dissociation of adsorbed CH3C(C)OH into adsorbed CH2C(C)OH and H on Ir(100)
functional: RPBE//rev-vdW-DF2
remark: not checked against measurements
energy change of the surface reaction, each species adsorbed on its own: 0.25 eV

surface reaction C5H5* → cyclo[CCHCHCHCH]* + H* over Rh(100)
functional: rev-vdW-DF2
remark: not checked against measurements
energy change of the surface reaction, each species adsorbed on its own: 0.83 eV